Computed values

With DFT-r2SCAN, we obtain for C substituting for N (next to 1 Nb and 4 Ta) in Ta5NbN6 in P-62m (16.7% C) an a of 5.231 Å, a lattice parameter c of 5.826 Å, an average nearest-neighbor distance at the 5-coordinate dopant site of 2.147 Å and an atomic volume change ΔΩ/Ω0 of 1.030 %. Calculations on a neutral Pd vacancy in LiPd₂Sn in No. 225 (pure-element reservoirs, 32-atom supercell) with DFT-PBEsol yield a formation enthalpy of 0.9 eV.